Formula & Symmetry & Case & Functional & Remark & Result & observed \\
\hline
CuMn2Al3 & P4/mmm & - & PBEsol & - & volume per atom 13 Å^3/atom & - \\
N & Cmcm & at 1.5 GPa & HSE06+D3 & - & largest N–ligand distance in the first coordination shell 1.102 Å; volumetric strain -18.56 % & - \\
Fe$_{4}$As$_{3}$PSe$_{4}$ & P$\bar{1}$, No. 2 & 40% unlike-species pairs, P$\bar{1}$ ordering & HSE06 & - & volume per atom 15 Å^3/atom & - \\
Hf$_{3}$WO$_{8}$ & P$\bar{4}$m2, No. 115 & - & r2SCAN & - & volume per atom 11 Å^3/atom & - \\
cyanogen (C$_{2}$N$_{2}$) & Pbca, No. 61 & under biaxial strain of +1% in the (001) plane & GW (G₀W₀@r2SCAN) & - & computed VBM–CBM gap 9.1 eV & - \\
Ta$_{2}$IrO$_{6}$ & P$\bar{3}$m1, No. 164 & - & PBEsol & - & electronic DOS in a window of about ±0.2 eV centered on the Fermi energy 0.477 states/eV per atom; Voigt–Reuss–Hill shear modulus 87.72 GPa; modulus of elasticity (Hill average) 237.7 GPa; elastic modulus C$_{11}$ 411.4 GPa; elastic modulus C$_{12}$ 207.0 GPa; elastic modulus C$_{13}$ 209.5 GPa & - \\
Rb$_{2}$NbBr$_{2}$I$_{4}$ & C2/m, No. 12 & [100] axis strained uniaxially by +0.5% & PBEsol+DMFT & - & largest paramagnetic-state d-shell local moment at long times 0.990 Bohr magnetons; highest instantaneous on-site magnetic moment of the d electrons 1.725 Bohr magnetons & - \\
ordered Hg$_{0.25}$Zn$_{0.75}$S$_{0.5}$Se$_{0.5}$ & Pmm2, No. 25 & - & PET-MAD-S 1.6 (machine-learned potential) & - & incompressibility 63 GPa & - \\
RuAg3Cu4 & P2/m & - & SevenNet-0 (machine-learned potential) & - & incompressibility 121 GPa & - \\
Ta$_{2}$CrOs & P4/mmm, No. 123 & - & r2SCAN & - & volume per atom 15 Å^3/atom & - \\
Ca$_{3}$ScPt$_{4}$ & P4/mmm, No. 123 & - & HSE06 & doubtful & electronic DOS in a window of about ±0.2 eV centered on the Fermi energy 0.356 states/eV per atom & - \\
CaLa$_{2}$TiP$_{4}$ & P2/m, No. 10 & lattice fixed to that of CaY$_{2}$TiP$_{4}$ & PBEsol & - & computed VBM–CBM gap 0.0 eV & - \\
InSiS$_{3}$ & P$\bar{3}$1m, No. 162 & [1$\bar{1}$00] axis strained uniaxially by +1% & MACE-MPA-0+D3(BJ) (machine-learned potential) & - & strain energy per atom 0.647 meV/atom; axial stress under uniaxial loading (tensile positive) 0.949 GPa & - \\
MnIr$_{5}$ & Cmmm, No. 65 & - & PET-OMat-S (machine-learned potential) & - & min. optical phonon freq. at Γ (imag. as negative) 105.7 1/cm & - \\
beta-PbO & Pbcm & at 2 GPa & SCAN+rVV10 & - & computed VBM–CBM gap 2.2 eV & PbO (massicot, Pbcm) at ambient pressure: band gap = 2.8 eV \\
GaAlS$_{3}$ & Cmc2$_{1}$, No. 36 & under biaxial strain of -2.25% in the (010) plane & rev-vdW-DF2 & - & volume per atom 19 Å^3/atom & - \\
ordered Ba$_{0.75}$Ca$_{0.25}$Se & P4/mmm, No. 123 & - & LDA & - & elastic modulus C$_{33}$ 109.4 GPa; elastic modulus C$_{44}$ 17.04 GPa; Poisson's ratio (Hill) 0.262; polycrystalline longitudinal sound velocity 4.026 km/s; transverse sound velocity v$_{t}$ of the polycrystalline aggregate 2.287 km/s; Debye temperature Θ$_{D}$ from the average sound velocity 237.8 K & - \\
4H-tin disulfide & - & [11$\bar{2}$0] axis strained uniaxially by -2% & r2SCAN & - & strong-absorption onset (α = 10 μm⁻¹) 3.174 eV; reflectance R at λ = 589 nm 23.76 %; optical constant n at 589 nm 2.902; k (589 nm) 0.010; optical constant n at 193 nm 2.686; k (193 nm) 2.243 & unstrained SnS2 (P-3m1): refractive index = 2.85 (in the basal plane) \\
SnInO4 & I-4m2 & - & LAK & doubtful: it includes the strain energy of another functional's geometry & ΔH$_{f}$ -1.5 eV per atom & - \\
Pd$_{2}$NiSi$_{2}$ & P3m1, No. 156 & - & PBEsol+DMFT & - & largest paramagnetic-state d-shell local moment at long times 0.573 Bohr magnetons; highest instantaneous on-site magnetic moment of the d electrons 1.034 Bohr magnetons; quasi-particle mass in units of the bare band mass 1.714 & - \\
Sr$_{2}$ZnO$_{3}$ & P$\bar{3}$m1, No. 164 & - & PBEsol & without LO-TO splitting & highest-frequency Γ mode without LO–TO splitting 460 1/cm & - \\
TiIrO$_{4}$ & P$\bar{4}$2$_{1}$m, No. 113 & - & BEEF-vdW & - & computed VBM–CBM gap 0.0 eV & - \\
Cs$_{2}$GeClBr$_{3}$ & Immm, No. 71 & - & SCAN & doubtful: it includes the strain energy of another functional's geometry & ΔH$_{f}$ -1.6 eV per atom & - \\
ordered Ba$_{0.5}$Sr$_{0.5}$Al$_{2}$Te$_{2}$Se$_{2}$ & C222, No. 21 & - & r2SCAN & - & electron band mass 0.44 m₀ & - \\